{"compound": "Si0.5Ge0.5(100)-(2×1) surface, each dimer atom capped by one H", "system": "etch step (*Ge)(*GeH)(*Si)SiH + HCl(g) → (*Ge)(*Si)SiHCl + *GeH2 (HCl breaking the Si-Ge dimer bond), initial first coordination shell of one Si: H, Si, Ge and Ge at 1.49, 2.36, 2.40 and 2.45 Å respectively, in-plane cell area 1.22 nm²", "method": "r2SCAN+rVV10", "remark": "not checked against measurements; one random arrangement of the alloy", "pre-reaction adsorption energy, negative for a bound state [eV]": -0.16, "energy of reaction, separated reactants to product [eV]": -0.89}
{"compound": "the gas-phase dissociation Rh(EtCp)⁺ → Rh + EtCp⁺", "method": "ωB97M-V//ωB97X-D3(BJ)", "remark": "not checked against measurements; a ground state's spin is unsure; an atom's spin-orbit lowering may be too small", "dissociation energy D_0 [eV]": 4.87}
{"compound": "aqueous conversion of [VO(C6H5O2)(OH)2] (tetrahedral, singlet, ligand bound by 1 phenolic O, protonated at phenolic O) to [VO(C6H5O2)(OH)2(H2O)] (trigonal bipyramidal, singlet, ligand bound by 1 phenolic O, protonated at phenolic O)", "system": "balanced by liquid water; ligand, in any protonation state: catecholate", "method": "r2SCAN-D4/SMD//B3LYP-D4 with no outer waters", "remark": "not checked against measurements", "Gibbs energy change under standard-state conditions at 25 °C [kJ mol⁻¹]": 4.8}
{"compound": "indium gallium zinc oxide", "space_group": "P2/m, monoclinic", "system": "complex of a missing Ga atom and a Sn substitutional on Ga, Ga and Zn ordered in rows, charge -1, spin 1/2, about C1 symmetry, nucleus: O with 2 Ga at 1.88 to 2.21 Å and 2 Zn at 1.98 to 1.99 Å, 2.55 Å from the atom with the most spin", "method": "HSE06 hybrid DFT", "remark": "this charge is never the stable one; the sign means little, as η is near 1", "quadrupolar coupling constant χ of oxygen-17 [MHz]": -3.20, "EFG asymmetry parameter η": 0.92}
{"compound": "pyridine adsorbed on bare bixbyite In2O3(111)", "system": "coverage 0.56 per nm², intact", "method": "r2SCAN+rVV10", "Bader charge on the adsorbate (net, positive for electron loss) [e]": 0.08, "change in vacuum level on adsorption [eV]": -0.66}
{"compound": "ZrO2 (polar orthorhombic, Pca2_1) co-doped with Gd on 6.25% and Si on 3.12% of cation sites, with charge-compensating vacancies on 1.56% of the O sublattice", "system": "no applied stress, one SQS realization with cell contents Zr29Gd2SiO63", "method": "r2SCAN+rVV10", "mean Z* of Gd [e]": 4.08, "mean Z* of Zr [e]": 5.34, "mean Z* of Si [e]": 3.85, "mean Z* of O [e]": -2.65}
{"compound": "niobium subnitride", "space_group": "P-31m, trigonal", "system": "vacancy-mediated W diffusion, Nb-site species + V_Nb pair, chemical-potential range cut off by elemental precipitation or spontaneous vacancies, stability against other compounds not imposed", "method": "optB86b-vdW on r2SCAN geometries", "remark": "the same calculation in r2SCAN missed its lab check; diffusion in real samples may be far faster", "Nb-rich activation energy for diffusion via equilibrium vacancies [eV]": 6.47, "N-rich activation energy for diffusion via equilibrium vacancies [eV]": 4.90}
{"compound": "ScAl7N8", "space_group": "Cm", "system": "As on N's site, an ordered alloy, on the 2a site with 4 Al neighbours at a mean 1.94 Å", "method": "r2SCAN meta-GGA", "Bader charge of the As atom in charge state +6 [e]": 1.30, "Bader charge of the As atom in charge state +2 [e]": -1.30, "Bader charge of the As atom in charge state 0 [e]": -2.28}
{"compound": "β-gallium sesquioxide", "system": "O self-interstitial, charge -1, spin 1/2, about Ci symmetry, nucleus: O with 3 Ga at 1.87 to 1.93 Å and 1 O at 2.13 Å, 2.13 Å from the atom with the most spin, mean of 2 alike", "method": "HSE06 hybrid DFT", "remark": "this charge is never the stable one", "PAW-sphere p spin population of the atom [electrons]": 0.147}
{"compound": "Σ21(541)[-111] STGB in fcc Rh", "method": "DFT (PBEsol)", "remark": "not checked against measurements; a lower structure may exist", "work of separation, W_sep [J m-2]": 4.18}
{"compound": "monoclinic Hf0.5Zr0.5O2, space group P21/c, with Te substituted on 12.5% of the cation sublattice", "system": "no applied stress, one SQS realization with cell contents Hf14Zr14Te4O64", "method": "HSE06 on r2SCAN+rVV10 geometries", "remark": "not checked against measurements", "theoretical band-gap energy (counting any defect levels) [eV]": 4.0}
{"compound": "YAl3N4", "space_group": "Cm", "system": "Cu on Al's site, an ordered alloy, on the 2a site with 4 N neighbours at a mean 1.96 Å", "method": "r2SCAN meta-GGA", "distance between Cu and its nearest neighbor N in the -2 charge state [Å]": 1.96, "displacement of Cu from the lattice site in charge state -2 [Å]": 0.53}
{"compound": "clean Pt(111)", "system": "one impact of a neutral 4 eV Xe atom, 45° off normal, 0 K slab, initial line of flight 1.61 and 1.20 Å from two Pt atoms of the top layer, depth z positive into the slab from the outermost host atom", "method": "r2SCAN molecular dynamics", "remark": "one trajectory, not a mean", "rise in potential energy 136.8 fs into the simulation [eV]": 1.22, "rise in potential energy 172.8 fs into the simulation [eV]": 1.06, "rise in potential energy 244.8 fs into the simulation [eV]": 0.92, "rise in potential energy 316.8 fs into the simulation [eV]": 0.68, "rise in potential energy 388.8 fs into the simulation [eV]": 0.35, "rise in potential energy 460.8 fs into the simulation [eV]": 0.61}
{"compound": "clean Ge(001)-2×1", "system": "reaction BH3(g) → BH2* + H* (dissociative adsorption; BH2 goes to the Ge atom and H to the Sn atom) at neighbouring atoms of two dimers in one row (bare Ge and bare Sn), 2.56 nm² cell", "method": "rev-vdW-DF2//r2SCAN+rVV10", "remark": "r2SCAN+rVV10 missed its lab check on barriers; a higher saddle may lie on the way", "forward reaction barrier from the adsorbed state [eV]": 0.99, "saddle-point energy relative to the separated reactants [eV]": -0.20, "activation energy of the reverse reaction [eV]": 0.30}
{"compound": "dissociation step *Al(CH3)I → *AlI + *CH3 on the Al-terminated (001) facet of theta-phase CuAl2", "method": "harmonic transition-state theory on RPBE//rev-vdW-DF2", "log10 of the forward rate constant in s⁻¹ at 200 °C": 3.9, "log10 of the forward rate constant in s⁻¹ at 300 °C": 5.3, "log10 of the forward rate constant in s⁻¹ at 400 °C": 6.2, "log10 k_b (s⁻¹ per site, unit coverages) at 300 °C": 7.2}
{"compound": "two-atom system of uncharged S and Ti in free space", "system": "unrestricted formalism, lowest electronic state obtained", "method": "scalar-relativistic MP2", "remark": "unlike r2SCAN's", "difference between the numbers of majority- and minority-spin electrons at 0.8 Å": 0.00, "difference between the numbers of majority- and minority-spin electrons at 1.1 Å": 0.00, "difference between the numbers of majority- and minority-spin electrons at 1.2 Å": 2, "difference between the numbers of majority- and minority-spin electrons at 1.3 Å": 0.00, "difference between the numbers of majority- and minority-spin electrons at 1.4 Å": 0.00, "difference between the numbers of majority- and minority-spin electrons at 1.5 Å": 0.00}
{"compound": "Cu2O(100) with 5.6 bridging OH/nm² (model of native copper oxide)", "system": "reaction C6H6N* + H2O → aniline + OH* at a full inhibitor layer of aniline (bound by aniline + OH* → C6H6N* + H2O; 4.2 per nm²), in-plane cell area 1.43 nm², pressure of the gas 10 Pa", "method": "transition-state theory on optB88-vdW//r2SCAN+rVV10", "remark": "r2SCAN+rVV10 missed its lab check on layers' densities and losses; a higher saddle may lie on the way; an unconfirmed saddle; the top comes before the co-reactant splits; with estimated vibrations", "log10 of the net rate per site in s⁻¹ at 150 °C, for this reaction in the absence of competing ones": -8.4, "log10 of the net rate per site in s⁻¹ at 250 °C, for this reaction in the absence of competing ones": -6.2, "log10 of the net rate per site in s⁻¹ at 350 °C, for this reaction in the absence of competing ones": -4.9, "log10 of the net rate per site in s⁻¹ at 450 °C, for this reaction in the absence of competing ones": -4.0}
{"compound": "a-In-Zn-O (cation ratio In:Zn = 1:3)", "system": "In atom (bonded to 5 O; to 6 O without the defect; 2.40 Å from the defect) at an O vacancy (charge 0; the missing O was bonded to 2 In and 2 Zn; nearest metals Zn at 1.5 Å, In at 1.9 Å, In at 2.4 Å, Zn at 2.6 Å and Zn at 3.0 Å)", "method": "r2SCAN meta-GGA", "remark": "not checked against measurements; a learned potential made the glass; it may ionize in a larger cell; includes a lasting rearrangement of the glass; with the core hole its sign may differ", "initial-state In 1s core-level shift (CLS) from the mean In binding energy in the defect-free film [eV]": 0.31, "defect-induced initial-state shift in the In 1s binding energy of the same atom [eV]": 0.38}
{"compound": "polar Pca2₁ phase of Hf0.5Zr0.5O2 with 6.25 cat.% Ce", "system": "uniform switching with polar-spacer interchange, (001) film, ε_biax = -2%, one quasirandom Hf15Zr15Ce2O64 cell", "method": "HSE06 on r2SCAN+rVV10 geometries", "theoretical band-gap energy (at the transition state) [eV]": 4.2}
{"compound": "amorphous HfO2 with 6.7 OH per nm²", "system": "surface Hf atom (bonded to 6 O, and to F of the adsorbate; 3.8 Å below the adsorbate-free surface's top heavy atom) beside intact adsorbed HfF4, coverage 0.84 per nm²", "method": "HSE06 ΔSCF on r2SCAN+rVV10 geometries", "remark": "its lab check passed, but had no case like this; one small patch, and a learned potential made the glass; less sure for a transition metal in a compound", "Hf 4f7/2 CLS relative to the substrate component [eV]": -0.04}
{"compound": "gas-phase reaction MoOF4 + H2 → Mo(O)HF3 + HF", "method": "r2SCAN-D4//PBE0-D3(BJ)", "remark": "not checked against measurements", "reaction enthalpy at 298 K [kJ mol⁻¹]": 125.9}
{"compound": "gas-phase reaction Sr(C5Me5)2 + NH3 → Sr(C5Me5)(NH2) + C5Me5H", "method": "r2SCAN-D4//PBE0-D3(BJ)", "remark": "not checked against measurements; the saddle lies below the separated products; the barrier from the reactants' complex may be much higher", "enthalpy of activation at 298 K (one step, relative to separated reactants) [kJ mol⁻¹]": 44.5}
{"compound": "gaseous [V(NMe2)4]2", "method": "PBE0-D3(BJ)", "remark": "a ground state's spin is unsure", "r(V-N) between the central atom and the ligand [Å]": 1.860, "intrinsic atomic orbital charge on the central V [e]": 1.28, "Q_Bader of the central V [e]": 1.95, "M–M distance, where M is the central atom [Å]": 6.230}
{"compound": "amorphous WO3 with 4.1 OH/nm² (model of the native oxide on W)", "system": "reaction O-H* + RuCpEt(CO)2 → O-Ru(C5H5)(CO)2* + C2H6 (RuCpEt(CO)2 = dicarbonyl(cyclopentadienyl)(ethyl)ruthenium), lateral cell area: 1.46 nm²", "method": "HSE06-D3(BJ)//r2SCAN+rVV10", "remark": "not checked against measurements; one patch of a glass that a learned potential made", "ΔE_r for forming the adsorbed products from the non-interacting reactants [eV]": -2.06, "reaction energy between isolated reactants and isolated products [eV]": -1.70, "desorption energy E_des of the gas-phase product [eV]": 0.35}
{"compound": "diamond cubic elemental silicon", "space_group": "Fd-3m, cubic", "system": "complex of a F interstitial defect and a substitutional Au atom, charge +1, Cs but nearly C3v symmetry, local vibrational mode: the only one found about its light atoms, mainly a stretch of Si-F", "method": "r2SCAN meta-GGA", "remark": "further local modes may be missing", "harmonic frequency ω [cm-1]": 815, "harmonic mode frequency ω (64-site supercell, Brillouin zone sampled at one point) [cm-1]": 814, "harmonic vibrational frequency with silicon-30 substituted for silicon-28 at a site 1.62 Å from the defect's fluorine atom [cm-1]": 805}
{"compound": "clean (010) face of orthorhombic NiSi (Pnma, shortest axis b)", "system": "C atom (bonded to 3 H and Pt; C-Pt 2.11 Å) of intact adsorbed Pt(MeCp)Me3, adsorbate coverage of 0.89 per nm²", "method": "r2SCAN on r2SCAN+rVV10 geometries", "remark": "the thin slab distorts; the surface is metastable, as it has a lower form; partly dissociated, with a bond stretched by over 18%; at best metastable, as a reacted form is lower", "net Bader charge of the carbon atom in the ground state [e]": -0.10}
{"compound": "a-SiO2 surface, OH coverage 4.1 nm⁻²", "system": "reaction O-H* + O-AlMe2* → (O)2AlMe* + CH4 (later ligand exchange; following O-H* + AlMe3 → O-AlMe2* + CH4; the grafted Al is bonded to one O and one OH of the surface), 1.45 nm² slab cell", "method": "HSE06-D3(BJ)//r2SCAN+rVV10", "remark": "r2SCAN+rVV10 missed its lab check on barriers; a higher saddle may lie on the way; one patch of a glass that a learned potential made", "activation barrier [eV]": 0.61, "reverse barrier from the adsorbed products [eV]": 1.58}
{"compound": "P segregated at the Σ7 (321)[-111] symmetric tilt grain boundary in fcc Ir", "system": "solute coverage of one atom per 0.83 nm²", "method": "RPBE", "remark": "only its sign in r2SCAN was checked against measurements", "free-surface minus interface segregation energy per solute atom (Rice-Wang, negative = embrittling), with the most stable site on either fracture surface [eV]": -1.68}
{"compound": "reaction Ru(CH3C(CH)C(CH2)CH3)* → Ru* + CH3C(CH)C(CH2)CH3* on Ru/Si-terminated CsCl-type RuSi(110)", "method": "rev-vdW-DF2", "remark": "this method puts whole depositions too far uphill", "ΔE of reaction with adsorbates at infinite separation [eV]": 0.93}
{"compound": "non-crystalline Si3N4 with 4.3 surface NH2 and 4.3 surface NH per square nanometer", "system": "inhibitor layer of butanoic acid (bound by nPrCOOH + NH2* → C4H7O2* + NH3), lateral cell area: 1.16 nm²", "method": "HSE06-D3(BJ)//r2SCAN+rVV10", "remark": "r2SCAN+rVV10 missed its lab check on layers' densities and losses; one patch of a glass that a learned potential made; the slab has a lower form", "saturation density of molecules, until sites are exhausted or further molecules bind over 0.6 eV more weakly than the first [molecules per nm²]": 4.3}
{"compound": "a free-standing (111) film of 5 cation layers cut from polar orthorhombic (Pca21) ZrO2", "system": "polar axis c, 1×2 cell, with 1 × (F⁻ added on the positive face and O replaced by F on the negative face) per 92 Å² cell", "method": "r2SCAN+rVV10", "remark": "not checked against measurements", "⟨M–O⟩ bond length of 4-coordinated O at the negative polar (P⁻) termination [Å]": 2.20, "avg. O Bader charge (bound to 4 cations, negative polar face) [e]": -1.34}
{"compound": "reaction HfHCl2(g) + e⁻ → HfCl2(g) + H⁻(g)", "method": "B2GP-PLYP-D3(BJ)//ωB97X-D3(BJ)", "remark": "not checked against measurements; spin-contaminated", "thermochemical onset at 0 K [eV]": 2.47}